Simulation summary

Within r2SCAN, orthorhombic MnCoSi (Pnma) is found to have a mean phonon frequency (Mn) of 191 cm-1, a mean phonon frequency (Co) of 237 cm-1 and a mean phonon frequency (Si) of 356 cm-1.
Within r2SCAN + spin-orbit coupling, electrons in CdAs2 (I4122) (remark: The undoped crystal's own electrons and holes change the coefficient by 10 μV/K or more up to 10¹⁸ per cm³ at 900 K, and the second set's often at heavier doping and lower temperature too. Those values hang on the gap, and on giving electrons and holes the same relaxation time. r2SCAN usually makes a gap too narrow. HSE06 gives these bands a gap of 0.93 eV) is found to have a highest power factor over relaxation time (with a coefficient of at least 100 microvolt per K, 300 K) of 4.8 ×10¹⁰ W/(m K² s).
Bi1 Pt1 Se1 (P2₁3) was studied in r2SCAN, where its states at Fermi level with spin-orbit coupling equals 0.50 per eV per atom.
F3 Ir1 (R3̄c) was studied in r2SCAN, where its thermal pressure at 300 K (a) equals 2.0 MPa/K, its thermal pressure at 300 K (b) equals 2.0 MPa/K and its thermal pressure at 300 K (c) equals 2.6 MPa/K.
Cd3 S1 Te2 (P3m1) (at 300 K) was studied in r2SCAN+rVV10, where its median free path (heat carriers) equals 72 nm, its median speed (heat carriers) equals 1.7 km/s and its median lifetime (heat carriers) equals 44 ps.
Al1 In1 Se2 Te2 Zn1 (P1) was studied in r2SCAN+rVV10 and r2SCAN (remark: signs depend on the cell's orientation), where its piezoelectric strain coefficient (d21) equals -0.3 pC/N, its piezoelectric strain coefficient (d22) equals 0.5 pC/N, its piezoelectric strain coefficient (d23) equals 0.2 pC/N, its piezoelectric strain coefficient (d24) equals -0.5 pC/N, its piezoelectric strain coefficient (d25) equals -4.4 pC/N and its piezoelectric strain coefficient (d26) equals 0.7 pC/N.
N-type conduction in ordered Cd₀.₅Zn₀.₅Te (Cm) was studied in r2SCAN + spin-orbit coupling, where its Seebeck coefficient at 300 K (doping 1e+18 per cm³) equals -206 μV/K and its Seebeck coefficient at 300 K (doping 1e+19 per cm³) equals -68 μV/K.
Zn2MoO4(TeO3) (P21) was studied in r2SCAN (remark: signs depend on the cell's orientation), where its ions' part of the Pockels coefficient (r32) equals 2.88 pm/V, its ions' part of the Pockels coefficient (r43) equals 1.47 pm/V, its ions' part of the Pockels coefficient (r52) equals 1.73 pm/V, its ions' part of the Pockels coefficient (r41) equals 1.46 pm/V, its ions' part of the Pockels coefficient (r12) equals 0.90 pm/V and its ions' part of the Pockels coefficient (r63) equals 0.92 pm/V.
ordered Zr₀.₇₅Ti₀.₂₅S₂ (R3̄m) (at 300 K) was studied in r2SCAN+rVV10, where its lattice thermal conductivity equals 5.3 W/(m K), its isotopically pure lattice thermal conductivity equals 5.4 W/(m K), its lattice thermal conductivity in 100 nm grains equals 3.2 W/(m K), its lattice thermal diffusivity equals 3.2 mm²/s, its isochoric heat capacity equals 1.65 MJ/(m³ K) and its heat capacity weighted anharmonic linewidth percent of frequency equals 5.6.
Within r2SCAN, B3 O9 Rb1 Sr4 (Ama2) (at 600 K) is found to have a cubic forces at classical thermal displacements percent of harmonic of 21, a four phonon percent of heat carrying phonons scattering of 21 and a tunnelling percent of conductivity of 52.
Within HSE06 + spin-orbit coupling, n-type conduction in Cu2 O2 S2 Sr2 Zn1 (I4/mmm) is found to have a highest power factor over relaxation time (300 K) of 2.0 ×10¹⁰ W/(m K² s), a highest power factor over relaxation time (600 K) of 5.5 ×10¹⁰ W/(m K² s) and a highest power factor over relaxation time (900 K) of 9.7 ×10¹⁰ W/(m K² s).
InAlCrF6 (C2) (at 300 K) was studied in r2SCAN+U, where its lattice thermal conductivity (a) equals 0.98 W/(m K), its lattice thermal conductivity (b) equals 1.1 W/(m K) and its lattice thermal conductivity (c) equals 0.47 W/(m K).